Calculated properties

At the DFT-r2SCAN level, Y2HfP3 in I4/mmm shows a Re(ε) at 633 nm of 6.7 and an ε″(633 nm) of 7.7. According to DFT-r2SCAN, hexagonal Co<sub>2</sub>Sn<sub>3</sub> intermetallic in P6<sub>3</sub>/mmc has a Bader volume averaged over Co sites of 14.5 Å3 and a Bader volume averaged over Sn sites of 21.7 Å3. At the DFT-r2SCAN level, TiAu6In in C2/m (remark: metallic, and in good metals electrons carry most of the heat) shows a bulk-to-shear modulus ratio of 4.86, a longitudinal wave velocity of 3.36 km/s, a v<sub>t</sub> of 1.35 km/s, an average sound speed v<sub>avg</sub> of 1.53 km/s, a θ<sub>Debye</sub> of 175 K and an amorphous limit of the lattice thermal conductivity of 0.50 W m-1 K-1. At the DFT-r2SCAN level, tetragonal zinc indium aluminum sulfide (ZnInAlS<sub>4</sub>) in I-4 shows a mean net atomic charge of Zn from Bader analysis of 0.97 e, a mean net atomic charge of In from Bader analysis of 1.36 e, a mean net atomic charge of Al from Bader analysis of 2.34 e and a mean net atomic charge of S from Bader analysis of -1.17 e. According to DFT-r2SCAN, hexagonal MgCuBi intermetallic in P6<sub>3</sub>mc has a Bader volume averaged over Mg sites of 7.2 Å3, a Bader volume averaged over Cu sites of 19.9 Å3 and a Bader volume averaged over Bi sites of 36.9 Å3. At the DFT-r2SCAN level, tetragonal PdCu<sub>3</sub>Zn<sub>4</sub> intermetallic in I4/mmm shows a Pd 4d partial density of states at the Fermi level per eV per Pd atom of 0.16, a Cu 3d partial density of states at the Fermi level per eV per Cu atom of 0.073 and a Zn 3d partial density of states at the Fermi level per eV per Zn atom of 0.006. At the r²SCAN shifted to the HSE06 gap level, cubic rubidium potassium iridium fluoride (Rb<sub>2</sub>KIrF<sub>6</sub>) in Fm-3m shows a photon energy at which the direct absorption coefficient reaches 10 μm⁻¹ of 9.20 eV, a linear absorption coefficient (direct transitions, 589 nm) of 0.00 per μm and an ideal solar cell efficiency η (thickness L = 0.5 μm, direct absorption) of 0.0 %. At the DFT-r2SCAN level, orthorhombic calcium copper rhodium nitride (Ca<sub>2</sub>CuRhN<sub>2</sub>) in Pmmm shows a Ca 3d partial density of states at the Fermi level per eV per Ca atom of 0.13, a Cu 3d partial density of states at the Fermi level per eV per Cu atom of 0.52, a Rh 4d partial density of states at the Fermi level per eV per Rh atom of 0.47 and a N 2p partial density of states at the Fermi level per eV per N atom of 0.49.